{"formula": "Ga2AlP2As", "sg": "P3m1", "case": "Mg substituting for Al, 1 in 4", "xc": "LAK", "remark": "doubtful: it includes the strain energy of another functional's geometry", "energy of substitution [eV]": 1.2}
{"formula": "Zn4Cd2S5Se", "sg": "P3m1, #156", "case": "substitutional Cu impurity at the Cd site (next to 1 S and 3 Se), 1/6 substitution", "xc": "DFT-PBEsol", "energy of substitution [eV]": 0.6}
{"formula": "cubic Laves phase Zn2Hf", "case": "substitutional vanadium impurity at the Hf site, 1/8 substitution", "xc": "DFT (r2SCAN)", "remark": "doubtful: it includes the strain energy of another functional's geometry", "energy of substitution [eV]": 0.8}
{"formula": "CdIn2Se4 (cadmium indium selenide)", "sg": "P-42m, #111", "case": "substitutional P impurity at the Se site, 1/16 substitution", "xc": "MACE-MPA-0+D3(BJ) (machine-learned potential)", "energy of substitution [eV]": 1.7}